Task: estimate the r2SCAN result for Fr2PbO3 (space group Cmcm, #63).
Answer: electron mass (along c) 0.33 m_e, electron mass (along a) 0.40 m_e and electron mass (along b) 0.43 m_e